{"formula": "BeCaO₂ on a GaN substrate", "xc": "r2SCAN with hybrid band edges", "remark": "a learned potential made the glass", "valence band offset (GaN relative to BeCaO₂) [eV]": 1.63}
{"formula": "AlSmO₃ on a GaN substrate", "xc": "r2SCAN with hybrid band edges", "remark": "a learned potential made the glass; 4f levels left out", "valence band offset (GaN relative to AlSmO₃) [eV]": 1.17}